Calculated properties

HSE06 with spin–orbit coupling predicts that mobile holes (h⁺) in strontium nitride iodide (Sr2NI) (space group R-3m) (remark: The holes are so heavy that they may hop rather than move in bands, which the calculation assumes) has a Seebeck coefficient at 900 K (doping 1e+18 per cm³) of 918 μV/K, a Seebeck coefficient at 900 K (doping 1e+19 per cm³) of 720 μV/K, a Seebeck coefficient at 900 K (doping 1e+20 per cm³) of 522 μV/K and a Seebeck coefficient at 900 K (doping 1e+21 per cm³) of 323 μV/K.
HSE06 with spin–orbit coupling predicts that mobile holes (h⁺) in Sr3Si2B6O16 (space group P-1) (remark: The holes are so heavy that they may hop rather than move in bands, which the calculation assumes) has a Seebeck coefficient at 900 K (doping 1e+18 per cm³) of 829 μV/K, a Seebeck coefficient at 900 K (doping 1e+19 per cm³) of 630 μV/K, a Seebeck coefficient at 900 K (doping 1e+20 per cm³) of 432 μV/K and a Seebeck coefficient at 900 K (doping 1e+21 per cm³) of 231 μV/K.
r2SCAN with spin–orbit coupling gives holes in AgNbO(SeO3)2 (space group Cmcm) (remark: The holes are so heavy that they may hop rather than move in bands, which the calculation assumes) a Seebeck coefficient at 900 K (doping 1e+18 per cm³) of 783 μV/K, a Seebeck coefficient at 900 K (doping 1e+19 per cm³) of 594 μV/K, a Seebeck coefficient at 900 K (doping 1e+20 per cm³) of 395 μV/K and a Seebeck coefficient at 900 K (doping 1e+21 per cm³) of 193 μV/K.
HSE06 with spin–orbit coupling predicts that holes in AgBiOS (space group P4/nmm) has a Seebeck coefficient at 900 K (doping 1e+18 per cm³) of 706 μV/K, a Seebeck coefficient at 900 K (doping 1e+19 per cm³) of 534 μV/K, a Seebeck coefficient at 900 K (doping 1e+20 per cm³) of 338 μV/K and a Seebeck coefficient at 900 K (doping 1e+21 per cm³) of 158 μV/K.
r2SCAN with spin–orbit coupling predicts that electron carriers in Ca2ZrTiO6 (space group P21/c) has a Seebeck coefficient at 900 K (doping 1e+18 per cm³) of -796 μV/K, a Seebeck coefficient at 900 K (doping 1e+19 per cm³) of -597 μV/K, a Seebeck coefficient at 900 K (doping 1e+20 per cm³) of -400 μV/K and a Seebeck coefficient at 900 K (doping 1e+21 per cm³) of -207 μV/K.
r2SCAN with spin–orbit coupling gives electron carriers in Li3Ga(BO3)2 (space group P-1) a Seebeck coefficient at 900 K (doping 1e+18 per cm³) of -580 μV/K, a Seebeck coefficient at 900 K (doping 1e+19 per cm³) of -382 μV/K, a Seebeck coefficient at 900 K (doping 1e+20 per cm³) of -194 μV/K and a Seebeck coefficient at 900 K (doping 1e+21 per cm³) of -54 μV/K.
r2SCAN with spin–orbit coupling predicts that mobile holes (h⁺) in hexagonal copper(II) sulfide (remark: The undoped crystal's own electrons and holes change the coefficient by 10 μV/K or more up to 10²¹ per cm³ at 300 K, up to 10²¹ at 600 K and up to 10²¹ at 900 K, and the second set's often at heavier doping and lower temperature too. Those values hang on the overlap, and on giving electrons and holes the same relaxation time. r2SCAN can close a real gap. HSE06 gives these bands no gap) has a Seebeck coefficient at 900 K (doping 1e+18 per cm³) of 24 μV/K, a Seebeck coefficient at 900 K (doping 1e+19 per cm³) of 24 μV/K, a Seebeck coefficient at 900 K (doping 1e+20 per cm³) of 24 μV/K and a Seebeck coefficient at 900 K (doping 1e+21 per cm³) of 21 μV/K.
r2SCAN with spin–orbit coupling predicts that mobile holes (h⁺) in magnesium selenate (MgSeO4) (space group Cmcm) has a Seebeck coefficient at 900 K (doping 1e+18 per cm³) of 822 μV/K, a Seebeck coefficient at 900 K (doping 1e+19 per cm³) of 624 μV/K, a Seebeck coefficient at 900 K (doping 1e+20 per cm³) of 426 μV/K and a Seebeck coefficient at 900 K (doping 1e+21 per cm³) of 233 μV/K.
r2SCAN with spin–orbit coupling predicts that electron carriers in BiCuS (space group P1) (remark: The undoped crystal's own electrons and holes change the coefficient by 10 μV/K or more up to 10²⁰ per cm³ at 300 K, up to 10²¹ at 600 K and up to 10²¹ at 900 K, and the second set's often at heavier doping and lower temperature too. Those values, of which some even have their sign reversed, hang on the overlap, and on giving electrons and holes the same relaxation time. r2SCAN can close a real gap. HSE06 gives these bands no gap) has a Seebeck coefficient at 900 K (doping 1e+18 per cm³) of -2 μV/K, a Seebeck coefficient at 900 K (doping 1e+19 per cm³) of -2 μV/K, a Seebeck coefficient at 900 K (doping 1e+20 per cm³) of -6 μV/K and a Seebeck coefficient at 900 K (doping 1e+21 per cm³) of -40 μV/K.
r2SCAN with spin–orbit coupling gives mobile holes (h⁺) in hemimorphite (Zn4Si2O7(OH)2·H2O) a Seebeck coefficient at 900 K (doping 1e+18 per cm³) of 841 μV/K, a Seebeck coefficient at 900 K (doping 1e+19 per cm³) of 643 μV/K, a Seebeck coefficient at 900 K (doping 1e+20 per cm³) of 444 μV/K and a Seebeck coefficient at 900 K (doping 1e+21 per cm³) of 246 μV/K.
HSE06 with spin–orbit coupling predicts that electron carriers in ordered Ba0.5Ca0.5As (space group P-62m) has a Seebeck coefficient at 900 K (doping 1e+18 per cm³) of -272 μV/K, a Seebeck coefficient at 900 K (doping 1e+19 per cm³) of -360 μV/K, a Seebeck coefficient at 900 K (doping 1e+20 per cm³) of -241 μV/K and a Seebeck coefficient at 900 K (doping 1e+21 per cm³) of -50 μV/K.
r2SCAN with spin–orbit coupling gives electron carriers in lithium scandium pyrophosphate (LiScP2O7) (space group P21) (remark: The electrons are so heavy that they may hop rather than move in bands, which the calculation assumes) a Seebeck coefficient at 900 K (doping 1e+18 per cm³) of -809 μV/K, a Seebeck coefficient at 900 K (doping 1e+19 per cm³) of -610 μV/K, a Seebeck coefficient at 900 K (doping 1e+20 per cm³) of -412 μV/K and a Seebeck coefficient at 900 K (doping 1e+21 per cm³) of -215 μV/K.
HSE06 with spin–orbit coupling gives electron carriers in EuGe2-type strontium digermanide a Seebeck coefficient at 900 K (doping 1e+18 per cm³) of -41 μV/K, a Seebeck coefficient at 900 K (doping 1e+19 per cm³) of -42 μV/K, a Seebeck coefficient at 900 K (doping 1e+20 per cm³) of -51 μV/K and a Seebeck coefficient at 900 K (doping 1e+21 per cm³) of -73 μV/K.
r2SCAN with spin–orbit coupling gives electrons in ScAlN2 (space group Pmc21) a Seebeck coefficient at 900 K (doping 1e+18 per cm³) of -789 μV/K, a Seebeck coefficient at 900 K (doping 1e+19 per cm³) of -591 μV/K, a Seebeck coefficient at 900 K (doping 1e+20 per cm³) of -394 μV/K and a Seebeck coefficient at 900 K (doping 1e+21 per cm³) of -205 μV/K.
HSE06 with spin–orbit coupling predicts that holes in Bi2GeS4 (space group R-3m) has a Seebeck coefficient at 900 K (doping 1e+18 per cm³) of 171 μV/K, a Seebeck coefficient at 900 K (doping 1e+19 per cm³) of 522 μV/K, a Seebeck coefficient at 900 K (doping 1e+20 per cm³) of 357 μV/K and a Seebeck coefficient at 900 K (doping 1e+21 per cm³) of 170 μV/K.
r2SCAN with spin–orbit coupling gives electrons in YHfSbO6 (space group P-31c) a Seebeck coefficient at 900 K (doping 1e+18 per cm³) of -670 μV/K, a Seebeck coefficient at 900 K (doping 1e+19 per cm³) of -473 μV/K, a Seebeck coefficient at 900 K (doping 1e+20 per cm³) of -290 μV/K and a Seebeck coefficient at 900 K (doping 1e+21 per cm³) of -154 μV/K.
HSE06 with spin–orbit coupling predicts that mobile holes (h⁺) in zinc tetracyanonickelate (ZnNi(CN)4) (space group P42/mcm) (remark: The holes are so heavy that they may hop rather than move in bands, which the calculation assumes) has a Seebeck coefficient at 900 K (doping 1e+18 per cm³) of 814 μV/K, a Seebeck coefficient at 900 K (doping 1e+19 per cm³) of 615 μV/K, a Seebeck coefficient at 900 K (doping 1e+20 per cm³) of 416 μV/K and a Seebeck coefficient at 900 K (doping 1e+21 per cm³) of 212 μV/K.
r2SCAN with spin–orbit coupling gives mobile holes (h⁺) in 1:2 ordered perovskite barium magnesium tantalate a Seebeck coefficient at 900 K (doping 1e+18 per cm³) of 842 μV/K, a Seebeck coefficient at 900 K (doping 1e+19 per cm³) of 644 μV/K, a Seebeck coefficient at 900 K (doping 1e+20 per cm³) of 445 μV/K and a Seebeck coefficient at 900 K (doping 1e+21 per cm³) of 247 μV/K.
HSE06 with spin–orbit coupling gives electron carriers in Hg2CdSeS2 (space group Cmc21) a Seebeck coefficient at 900 K (doping 1e+18 per cm³) of -324 μV/K and a Seebeck coefficient at 900 K (doping 1e+19 per cm³) of -156 μV/K.
r2SCAN with spin–orbit coupling predicts that mobile holes (h⁺) in Ag3Ga(PO4)2 (space group C2/m) has a Seebeck coefficient at 900 K (doping 1e+18 per cm³) of 806 μV/K, a Seebeck coefficient at 900 K (doping 1e+19 per cm³) of 607 μV/K, a Seebeck coefficient at 900 K (doping 1e+20 per cm³) of 408 μV/K and a Seebeck coefficient at 900 K (doping 1e+21 per cm³) of 205 μV/K.
r2SCAN with spin–orbit coupling predicts that electrons in Cu2HgSiTe2Se2 (space group C2) (remark: The undoped crystal's own electrons and holes change the coefficient by 10 μV/K or more up to 10¹⁸ per cm³ at 600 K and up to 10¹⁹ at 900 K, and the second set's often at heavier doping and lower temperature too. Those values hang on the gap, and on giving electrons and holes the same relaxation time. r2SCAN usually makes a gap too narrow. HSE06 gives these bands a gap of 0.76 eV) has a Seebeck coefficient at 900 K (doping 1e+18 per cm³) of -145 μV/K, a Seebeck coefficient at 900 K (doping 1e+19 per cm³) of -208 μV/K and a Seebeck coefficient at 900 K (doping 1e+20 per cm³) of -149 μV/K.
HSE06 with spin–orbit coupling gives electron carriers in MoTe4Br (space group P-1) a Seebeck coefficient at 900 K (doping 1e+18 per cm³) of -678 μV/K, a Seebeck coefficient at 900 K (doping 1e+19 per cm³) of -487 μV/K, a Seebeck coefficient at 900 K (doping 1e+20 per cm³) of -291 μV/K and a Seebeck coefficient at 900 K (doping 1e+21 per cm³) of -108 μV/K.
r2SCAN with spin–orbit coupling gives electron carriers in ilmenite-type CuVO3 (space group R-3) (remark: The undoped crystal's own electrons and holes change the coefficient by 10 μV/K or more up to 10¹⁹ per cm³ at 600 K and up to 10²⁰ at 900 K, and the second set's often at heavier doping and lower temperature too. Those values hang on the gap, and on giving electrons and holes the same relaxation time. r2SCAN usually makes a gap too narrow. HSE06 gives these bands a gap of 1.43 eV) a Seebeck coefficient at 900 K (doping 1e+18 per cm³) of -110 μV/K, a Seebeck coefficient at 900 K (doping 1e+19 per cm³) of -142 μV/K, a Seebeck coefficient at 900 K (doping 1e+20 per cm³) of -330 μV/K and a Seebeck coefficient at 900 K (doping 1e+21 per cm³) of -280 μV/K.
r2SCAN with spin–orbit coupling gives electrons in Zn2P2S6 (space group C2/m) a Seebeck coefficient at 900 K (doping 1e+18 per cm³) of -632 μV/K, a Seebeck coefficient at 900 K (doping 1e+19 per cm³) of -438 μV/K, a Seebeck coefficient at 900 K (doping 1e+20 per cm³) of -272 μV/K and a Seebeck coefficient at 900 K (doping 1e+21 per cm³) of -162 μV/K.
HSE06 with spin–orbit coupling gives mobile holes (h⁺) in BaCuSb (space group P63/mmc) a Seebeck coefficient at 900 K (doping 1e+18 per cm³) of 16 μV/K, a Seebeck coefficient at 900 K (doping 1e+19 per cm³) of 31 μV/K and a Seebeck coefficient at 900 K (doping 1e+20 per cm³) of 92 μV/K.
r2SCAN with spin–orbit coupling gives holes in Ag2HgSiTe4 (space group I-42m) (remark: The undoped crystal's own electrons and holes change the coefficient by 10 μV/K or more up to 10¹⁸ per cm³ at 300 K, up to 10¹⁹ at 600 K and up to 10²⁰ at 900 K, and the second set's often at heavier doping and lower temperature too. Those values, of which some even have their sign reversed, hang on the gap, and on giving electrons and holes the same relaxation time. r2SCAN usually makes a gap too narrow. HSE06 gives these bands a gap of 0.48 eV) a Seebeck coefficient at 900 K (doping 1e+18 per cm³) of -113 μV/K, a Seebeck coefficient at 900 K (doping 1e+19 per cm³) of -38 μV/K, a Seebeck coefficient at 900 K (doping 1e+20 per cm³) of 219 μV/K and a Seebeck coefficient at 900 K (doping 1e+21 per cm³) of 118 μV/K.
HSE06 with spin–orbit coupling gives electron carriers in ordered MgTe0.75Se0.25 (space group P-4m2) a Seebeck coefficient at 900 K (doping 1e+18 per cm³) of -453 μV/K, a Seebeck coefficient at 900 K (doping 1e+19 per cm³) of -261 μV/K and a Seebeck coefficient at 900 K (doping 1e+20 per cm³) of -111 μV/K.
r2SCAN with spin–orbit coupling predicts that holes in Y3TaO7 (space group Cmcm) has a Seebeck coefficient at 900 K (doping 1e+18 per cm³) of 747 μV/K, a Seebeck coefficient at 900 K (doping 1e+19 per cm³) of 549 μV/K, a Seebeck coefficient at 900 K (doping 1e+20 per cm³) of 353 μV/K and a Seebeck coefficient at 900 K (doping 1e+21 per cm³) of 170 μV/K.
HSE06 with spin–orbit coupling predicts that mobile holes (h⁺) in ordered Sc0.25Al0.75N (space group Cm) has a Seebeck coefficient at 900 K (doping 1e+18 per cm³) of 870 μV/K, a Seebeck coefficient at 900 K (doping 1e+19 per cm³) of 672 μV/K, a Seebeck coefficient at 900 K (doping 1e+20 per cm³) of 474 μV/K and a Seebeck coefficient at 900 K (doping 1e+21 per cm³) of 275 μV/K.
HSE06 with spin–orbit coupling predicts that electron carriers in chalcopyrite copper gallium diselenide has a Seebeck coefficient at 900 K (doping 1e+18 per cm³) of -369 μV/K, a Seebeck coefficient at 900 K (doping 1e+19 per cm³) of -186 μV/K and a Seebeck coefficient at 900 K (doping 1e+20 per cm³) of -68 μV/K.
r2SCAN with spin–orbit coupling gives electron carriers in Ba2PO3N (space group Pnma) a Seebeck coefficient at 900 K (doping 1e+18 per cm³) of -734 μV/K, a Seebeck coefficient at 900 K (doping 1e+19 per cm³) of -535 μV/K, a Seebeck coefficient at 900 K (doping 1e+20 per cm³) of -338 μV/K and a Seebeck coefficient at 900 K (doping 1e+21 per cm³) of -151 μV/K.
HSE06 with spin–orbit coupling predicts that electron carriers in calcium borophosphate (CaBPO5) (space group P3121) has a Seebeck coefficient at 900 K (doping 1e+18 per cm³) of -550 μV/K, a Seebeck coefficient at 900 K (doping 1e+19 per cm³) of -353 μV/K and a Seebeck coefficient at 900 K (doping 1e+20 per cm³) of -169 μV/K.